compound & method & remark & Mo-F distance in the transition state (breaking bond) [Å] & F-B distance in the transition state (forming bond) [Å] & magnitude of the transition state's imaginary frequency (rigid slab) [cm-1] & net Bader charge on the adsorbate in the transition state [e] & zero-point correction to the forward barrier [eV] \\
\hline
Langmuir–Hinshelwood step MoO$_2$F$_2$* + BH$_2$* → MoO$_2$F* + BH$_2$F* on Mo(110) & rev-vdW-DF2 & the saddle is only one stage's, and another may be higher; DFT didn't follow the whole path & 2.03 & 1.95 & 352 & -2.45 & 0.01 \\